Computed values

O-deficient site (V_O) with added H close to the a-Hf0.5Zr0.5O2/a-SiO2 interface, 0.3 Å into the amorphous Hf0.5Zr0.5O2 from interface 1 by HISS (remark: one site in one model; a metastable level in HSE06; the same calculation in HSE06 missed its lab check) => Fermi level above the amorphous Hf0.5Zr0.5O2 VBM at which charge states +1 and 0 have equal formation energy 5.15 eV